Simulation summary

When La2MnIr2 (Immm) is calculated with r²SCAN + SOC, the magnetic anisotropy constant is 0.55 MJ/m³ and the magnetic anisotropy energy is 0.38 meV per magnetic atom.
We ran r²SCAN + SOC on Co₂Ni₈Pd (C2/m) and found that its magnetic anisotropy constant is 0.30 MJ/m³, its magnetic anisotropy energy is 0.023 meV per magnetic atom, its magnetic anisotropy field is 0.78 T, its magnetic hardness parameter is 0.64 and its bound on the energy product is 183 kJ/m³.